Simulation summary

With r²SCAN+rVV10 shifted to the HSE06 gap, we obtain for Y₃CBr₅ (P-1) a refractive index at long wavelengths of 2.50, an electronic permittivity of 6.27, a refractive index at 589 nm of 2.74, a birefringence at long wavelengths of 0.135, a birefringence at 589 nm of 1.666 and an onset of direct absorption at 1 per μm of 1.08 eV. With r²SCAN shifted to the HSE06 gap, we obtain for MnY₃S₆ (Cmc2₁) a refractive index at long wavelengths of 2.74, an electronic permittivity of 7.50, a refractive index at 589 nm of 2.43, a birefringence at long wavelengths of 0.432, a birefringence at 589 nm of 0.330 and an onset of direct absorption at 1 per μm of 0.87 eV. With r²SCAN+rVV10 shifted to the HSE06 gap, we obtain for CrO3 (Pnma) a refractive index at long wavelengths of 2.26, an electronic permittivity of 5.09, a refractive index at 589 nm of 2.40, a birefringence at long wavelengths of 0.239, a birefringence at 589 nm of 0.245 and an onset of direct absorption at 1 per μm of 3.00 eV. Experimentally, CrO3 (Ama2) has a refractive index of 1.722 (film, at 248 nm). With r²SCAN shifted to the HSE06 gap, we obtain for CuCaP₄O₁₂ (C2/c) a refractive index at long wavelengths of 1.58, an electronic permittivity of 2.48, a refractive index at 589 nm of 1.59, a birefringence at long wavelengths of 0.053, a birefringence at 589 nm of 0.060 and a Abbe number of 61. With r²SCAN+rVV10 shifted to the HSE06 gap, we obtain for C₂₄H₂₆Cl₂N₄O₁₂ (P2/c) a refractive index at long wavelengths of 1.77, an electronic permittivity of 3.12, a refractive index at 589 nm of 1.82, a birefringence at long wavelengths of 0.289, a birefringence at 589 nm of 0.313 and a Abbe number of 19. Calculations on Mg₂NaCsP₂ (P4mm) with r²SCAN+rVV10 shifted to the HSE06 gap yield a refractive index at long wavelengths of 2.48, an electronic permittivity of 6.14, a refractive index at 589 nm of 2.86, a birefringence at long wavelengths of 0.020, a birefringence at 589 nm of 0.030 and an onset of direct absorption at 1 per μm of 1.93 eV. With r²SCAN+rVV10 shifted to the HSE06 gap, we obtain for USr₂Na₃S₆ (C2/m) a refractive index at long wavelengths of 2.12, an electronic permittivity of 4.50, a refractive index at 589 nm of 2.22, a birefringence at long wavelengths of 0.055, a birefringence at 589 nm of 0.064 and a Abbe number of 15. With r²SCAN shifted to the HSE06 gap, we obtain for Mo₁₂Zn₁₁CuO₄₈ (P1) a refractive index at long wavelengths of 1.90, an electronic permittivity of 3.60, a refractive index at 589 nm of 1.93, a birefringence at long wavelengths of 0.023, a birefringence at 589 nm of 0.024 and a Abbe number of 40. Calculations on C₆H₁₃NO₂ (P1) with r²SCAN+rVV10 shifted to the HSE06 gap yield a refractive index at long wavelengths of 1.58, an electronic permittivity of 2.49, a refractive index at 589 nm of 1.59, a birefringence at long wavelengths of 0.085, a birefringence at 589 nm of 0.090 and a Abbe number of 69. With r²SCAN shifted to the HSE06 gap, we obtain for CrAuS₂ (R-3m) a refractive index at long wavelengths of 2.91, an electronic permittivity of 8.48, a refractive index at 589 nm of 3.25, a birefringence at long wavelengths of 0.228, a birefringence at 589 nm of 0.205 and an onset of direct absorption at 1 per μm of 2.66 eV. Calculations on FeBi₂YO₆ (R3) with r²SCAN+U shifted to the HSE06 gap yield a refractive index at long wavelengths of 2.30, an electronic permittivity of 5.27, a refractive index at 589 nm of 2.39, a birefringence at long wavelengths of 0.067, a birefringence at 589 nm of 0.087 and a Abbe number of 18. With r²SCAN+U shifted to the HSE06 gap, we obtain for MnTiO3 (R3c) a refractive index at long wavelengths of 2.27, an electronic permittivity of 5.16, a refractive index at 589 nm of 2.39, a birefringence at long wavelengths of 0.132, a birefringence at 589 nm of 0.154 and a Abbe number of 13. When MnTiO3 (pyrophanite) is measured, the refractive index is 2.48 (at 589 nm, anisotropic crystal). When MnTiO3 (pyrophanite, R-3) is measured, the size of the birefringence is 0.27 (at 589 nm). Calculations on NpFr₃F₇ (Cm) with r²SCAN shifted to the HSE06 gap yield a refractive index at long wavelengths of 1.50, an electronic permittivity of 2.24, a refractive index at 589 nm of 1.51, a birefringence at long wavelengths of 0.009, a birefringence at 589 nm of 0.009 and a Abbe number of 80. With r²SCAN shifted to the HSE06 gap, we obtain for Ga₅Bi₃O₁₂ (Ia-3d) a refractive index at long wavelengths of 2.18, an electronic permittivity of 4.75, a refractive index at 589 nm of 2.25, a Abbe number of 25, an onset of direct absorption at 1 per μm of 4.56 eV and a calculated onset above band gap of 0.15 eV. With r²SCAN+rVV10 shifted to the HSE06 gap, we obtain for SnBi₂S₄ (C2/m) a refractive index at long wavelengths of 3.55, an electronic permittivity of 12.6, a refractive index at 589 nm of 4.26, a birefringence at long wavelengths of 0.255, a birefringence at 589 nm of 0.510 and an onset of direct absorption at 1 per μm of 1.16 eV. With r²SCAN+U shifted to the HSE06 gap, we obtain for PbMn₃C₄O₁₂ (R32) a refractive index at long wavelengths of 1.79, an electronic permittivity of 3.22, a refractive index at 589 nm of 1.82, a birefringence at long wavelengths of 0.194, a birefringence at 589 nm of 0.208 and a Abbe number of 40.